{"compound": "CoRh2IrAl4", "space_group": "R-3m", "method": "r²SCAN", "formation energy [eV/atom]": -0.97}
{"compound": "YHCl2", "space_group": "P63/mmc", "method": "r2SCAN+rVV10", "formation energy [eV/atom]": -2.11}
{"compound": "C18H20O4", "space_group": "P-1", "method": "r2SCAN+rVV10", "formation energy [eV/atom]": -0.19}
{"compound": "Hf2CuBi", "space_group": "P21/m", "method": "r²SCAN", "formation energy [eV/atom]": -0.15}
{"compound": "Mg6Zn5Ga", "space_group": "Cmmm", "method": "r²SCAN", "formation energy [eV/atom]": -0.07}
{"compound": "La3CoIn3Sn2", "space_group": "P-62m", "method": "r²SCAN", "formation energy [eV/atom]": -0.65}
{"compound": "BaSc(BO3)2", "space_group": "C2/c", "method": "r²SCAN", "formation energy [eV/atom]": -2.89}
{"compound": "Ca2YNpN4", "space_group": "P2/m", "method": "r²SCAN", "formation energy [eV/atom]": -1.59}
{"compound": "LaMgGa", "space_group": "P-62m", "method": "r²SCAN", "formation energy [eV/atom]": -0.55}
{"compound": "LuRu2Si2", "space_group": "I4/mmm", "method": "r²SCAN", "formation energy [eV/atom]": -0.93}
{"compound": "KCoRuCl6", "space_group": "C2", "method": "r2SCAN+U+rVV10", "formation energy [eV/atom]": -1.17}
{"compound": "LaYTe6", "space_group": "Amm2", "method": "r2SCAN+rVV10", "formation energy [eV/atom]": -1.16}
{"compound": "Cs3Ag2AcF9", "space_group": "P-3m1", "method": "r²SCAN", "formation energy [eV/atom]": -2.78}
{"compound": "Li3Fe(CO3)(PO4)", "space_group": "P21/m", "method": "r2SCAN+U", "formation energy [eV/atom]": -2.21}
{"compound": "Cs2AgPuBr6", "space_group": "C2/m", "method": "r2SCAN+U", "formation energy [eV/atom]": -1.76}
{"compound": "Cu6Zn2Al", "space_group": "C2/m", "method": "r²SCAN", "formation energy [eV/atom]": -0.10}
{"compound": "La2B3C2", "space_group": "Cmmm", "method": "r²SCAN", "formation energy [eV/atom]": -0.47}
{"compound": "MgVBr4", "space_group": "P2/m", "method": "r2SCAN+U+rVV10", "formation energy [eV/atom]": -1.46}
{"compound": "PdAg5Zn6", "space_group": "Immm", "method": "r²SCAN", "formation energy [eV/atom]": -0.13}
{"compound": "Sc6CBi2", "space_group": "Fm-3m", "method": "r²SCAN", "formation energy [eV/atom]": -0.58}
{"compound": "Ba3Zn5", "space_group": "C2/m", "method": "r²SCAN", "formation energy [eV/atom]": -0.14}
{"compound": "Cs4PdAs2S8", "space_group": "P-1", "method": "r2SCAN+rVV10", "formation energy [eV/atom]": -0.89}
{"compound": "Fr2VS2", "space_group": "Ibam", "method": "r2SCAN+rVV10", "formation energy [eV/atom]": -1.16}
{"compound": "PtAgSb6", "space_group": "C2/m", "method": "r2SCAN+rVV10", "formation energy [eV/atom]": -0.08}
{"compound": "SrGe(PO4)2", "space_group": "C2/m", "method": "r²SCAN", "formation energy [eV/atom]": -2.55}
{"compound": "SrAgScTe3", "space_group": "C2/m", "method": "r2SCAN+rVV10", "formation energy [eV/atom]": -1.26}
{"compound": "Sr6Bi3O", "space_group": "Cmc21", "method": "r2SCAN+rVV10", "formation energy [eV/atom]": -1.36}
{"compound": "MgPt8In2", "space_group": "Immm", "method": "r²SCAN", "formation energy [eV/atom]": -0.46}
{"compound": "FrAg3O2", "space_group": "P-3m1", "method": "r2SCAN+rVV10", "formation energy [eV/atom]": -0.43}
{"compound": "CsTlNiBr4", "space_group": "P21/m", "method": "r2SCAN+U+rVV10", "formation energy [eV/atom]": -1.12}
{"compound": "Ho3Cu4Sn4", "space_group": "C2/m", "method": "r²SCAN", "formation energy [eV/atom]": -0.56}
{"compound": "Zr2CuAuGa2", "space_group": "P3m1", "method": "r²SCAN", "formation energy [eV/atom]": -0.59}